- monoclinic CsKNa2I4 in P2/m, No. 10: r2SCAN+rVV10 shifted to the HSE06 gap refractive index at long wavelengths 1.78, electronic permittivity 3.18, refractive index at 589 nm 1.83, birefringence at long wavelengths 0.012, birefringence at 589 nm 0.013, Abbe number 25
- tetragonal Hf2ZrRu3 in P4/mmm, No. 123: DFT-r2SCAN states at the Fermi level 0.20 per eV per atom
- CsAgCeCl6 in P-31c: r2SCAN+rVV10 hole mass (in the ab plane) 20 m_e
- trigonal Mn2AtBr3 in P-3m1, No. 164: r2SCAN+U+rVV10 mean electron effective mass 1.80 electron masses